{"compound": "AlBN2", "space_group": "P-4m2", "method": "PBE", "mean electron effective mass [electron masses]": 0.43}
{"compound": "Ga3ScO6", "space_group": "Cm, #8", "system": "biaxially strained by +3% in the (001) plane, cell otherwise fixed", "method": "r2SCAN", "mean electron effective mass [electron masses]": 0.32}
{"compound": "Ruddlesden-Popper ZrSr2O4", "space_group": "I4/mmm, #139", "method": "PBEsol", "remark": "doubtful", "mean electron effective mass [electron masses]": 0.51}
{"compound": "TiSnY2O6", "space_group": "R32, #155", "method": "PBEsol+U", "mean electron effective mass [electron masses]": 4.29}
{"compound": "InGa3O6", "space_group": "R3", "system": "+3% biaxial strain in the (0001) plane, other dimensions held", "method": "LDA", "mean electron effective mass [electron masses]": 0.18}
{"compound": "In2Sc3N5", "space_group": "R-3m, #166", "system": "(0001) in-plane biaxial strain of +1.5%", "method": "PBEsol", "mean electron effective mass [electron masses]": 0.63}
{"compound": "GaInSc2O6", "space_group": "R3, #146", "method": "PBEsol", "mean electron effective mass [electron masses]": 0.38}
{"compound": "Ga3P2As", "space_group": "P3m1, #156", "system": "strained +4.5% in shear between [11-20] and [0001]", "method": "LDA", "mean electron effective mass [electron masses]": 0.17}
{"compound": "CsTlIBr", "space_group": "P4/mmm", "method": "PBE+rVV10L", "mean electron effective mass [electron masses]": 0.48}
{"compound": "AlScInN3", "space_group": "P3m1, #156", "method": "r2SCAN", "mean electron effective mass [electron masses]": 0.57}
{"compound": "Zn4S3Te", "space_group": "Cm", "method": "PBEsol", "mean electron effective mass [electron masses]": 0.15}
{"compound": "Hf2ScKO6", "space_group": "Amm2, #38", "method": "AM05", "remark": "doubtful", "mean electron effective mass [electron masses]": 1.85}
{"compound": "Ti2N2O", "space_group": "Cmc21, #36", "method": "SCAN", "mean electron effective mass [electron masses]": 0.92}
{"compound": "In4BP4As", "space_group": "Imm2, #44", "method": "SCAN", "remark": "doubtful: the gap is so narrow that the bands may be inverted", "mean electron effective mass [electron masses]": 0.10}
{"compound": "PbSrSbI", "space_group": "Pmm2, #25", "system": "in the unit cell of SrPbAsI", "method": "PBE+D3(BJ)", "mean electron effective mass [electron masses]": 0.80}
{"compound": "VTaO5", "space_group": "Cm, #8", "system": "+1.5% [100] uniaxial strain", "method": "PBEsol", "mean electron effective mass [electron masses]": 3.30}
{"compound": "TiSiC2", "space_group": "P63mc", "method": "PBEsol", "mean electron effective mass [electron masses]": 0.35}
{"compound": "HfSiO4 (hafnium orthosilicate)", "space_group": "P-3m1, #164", "method": "r2SCAN", "mean electron effective mass [electron masses]": 0.79}
{"compound": "GeBi2Te4", "space_group": "R-3m, #166", "method": "rVV10", "mean electron effective mass [electron masses]": 0.12}
{"compound": "Bi2PbSe4", "system": "2D slab, +3% in-plane uniaxial strain perpendicular to the shortest lattice vector", "method": "r2SCAN", "mean electron effective mass [electron masses]": 0.13}
{"compound": "WCd2ZnN4", "space_group": "Pc, #7", "system": "(001) in-plane biaxial strain of -0.75%", "method": "PBE", "mean electron effective mass [electron masses]": 0.77}
{"compound": "In2VPO8", "space_group": "Amm2", "system": "+1.2% biaxial strain in the (001) plane", "method": "rev-vdW-DF2", "mean electron effective mass [electron masses]": 0.51}
{"compound": "InScN2", "space_group": "Cm, #8", "method": "PBE", "mean electron effective mass [electron masses]": 0.26}
{"compound": "10H-zinc(II) sulfide", "system": "uniaxially strained by -1.5% along [11-20], zero transverse strain", "method": "PBEsol", "mean electron effective mass [electron masses]": 0.17, "observed": "unstrained ZnS (hexagonal (C6v)): electron mass 0.28 m_e (single crystal)"}